{"formula": "a-SiO2 slab with 4.1 surface OH per nm²", "case": "reaction O-H* + Hf(NMe2)4 → O-Hf(NMe2)3* + HNMe2 (Hf(NMe2)4 = tetrakis(dimethylamido)hafnium) at a full inhibitor layer of CF3COOH (bound by CF3COOH + OH* → C2O2F3* + H2O; 3.4 per nm²), less one molecule per cell,, 1.45 nm² periodic slab model", "xc": "rev-vdW-DF2//r²SCAN+rVV10", "remark": "not checked against measurements; from a constrained structure, not a true saddle; one patch of a glass that a learned potential made; the slab has a lower form", "ΔE‡ relative to the separated reactants [eV]": -0.06, "energy barrier with respect to the adsorbed state [eV]": 0.53}